Calculated properties

Crystal, Space group, Case, Functional, Remark, Isotropic ¹⁷O hyperfine coupling a [MHz], Axial ¹⁷O hyperfine coupling b (A∥ = a + 2b) [MHz]
HfZrO4, Pc, "Co on Hf's site, polar orthorhombic phase, Hf and Zr in alternate (001) planes, charge -2, spin 3/2, about C1 symmetry, nucleus: O with 2 Zr at 2.08 to 2.20 Å, 1 Hf at 2.16 Å and 1 Co at 2.28 Å, 2.28 Å from the atom with the most spin", r2SCAN on HSE06 geometries, in a test radical the isotropic part was over 25% off the all-electron value, -9.34, -2.56